Calculated properties

## Hf3Zr4GeO16 (P-42m), wavelength: 506
HSE06 with independent particles results
optical absorption coefficient at 506 nm (HSE06 bands): 0 per μm
ion-clamped IPA dielectric constant computed on HSE06 bands: 4.26
HSE06 Abbe number: 47.4